Calculated properties

Calculations on SnGeO4 (#65) with HSE06@PBE yield a calculated electronic band gap of 2.8 eV.